With DFT (r2SCAN), we obtain for ScZr2Mn9 (#5) a total magnetic moment per atom of 0.00 Bohr magnetons per atom.
Calculations on Ti3FeAl3Si2 (#189) with DFT (r2SCAN) yield a total magnetic moment per atom of 0.00 Bohr magnetons per atom.
With r²SCAN+rVV10, we obtain for K4UNp3S8 (#166) a total magnetic moment per atom of 0.94 Bohr magnetons per atom.
Calculations on Na6Mn3Br14 (#143) with r²SCAN+U+rVV10 yield a total magnetic moment per atom of 0.57 Bohr magnetons per atom.
With r²SCAN+rVV10, we obtain for IrBr3Cl (Cc) a total magnetic moment per atom of 0.00 Bohr magnetons per atom.
Calculations on BaNiPdO4 (Imma) with r²SCAN+U yield a total magnetic moment per atom of 0.29 Bohr magnetons per atom.
Calculations on OsCl6 (P-31m) with r²SCAN+rVV10 yield a total magnetic moment per atom of 0.29 Bohr magnetons per atom.
Calculations on Y3Sc5 (#25) with DFT (r2SCAN) yield a total magnetic moment per atom of 0.65 Bohr magnetons per atom.
Calculations on Zr4CoCuP2 (#6) with DFT (r2SCAN) yield a total magnetic moment per atom of 0.00 Bohr magnetons per atom.
Calculations on Ni4PtZn3 (#51) with DFT (r2SCAN) yield a total magnetic moment per atom of 0.06 Bohr magnetons per atom.
Calculations on NaMgMnBr5 (#15) with r²SCAN+U+rVV10 yield a total magnetic moment per atom of 0.00 Bohr magnetons per atom.
Calculations on Ti6FeCo5 (#65) with DFT (r2SCAN) yield a total magnetic moment per atom of 0.37 Bohr magnetons per atom.
With r²SCAN+U, we obtain for Cs2Pu3O6 (C2/m) a total magnetic moment per atom of 1.27 Bohr magnetons per atom.
With r²SCAN+rVV10, we obtain for NaCu2AuCl8 (#10) a total magnetic moment per atom of 0.00 Bohr magnetons per atom.
Calculations on Sc3ZrFe8 (R3m) with DFT (r2SCAN) yield a total magnetic moment per atom of 1.14 Bohr magnetons per atom.
Calculations on RhPd3Pt4 (#139) with DFT (r2SCAN) yield a total magnetic moment per atom of 0.37 Bohr magnetons per atom.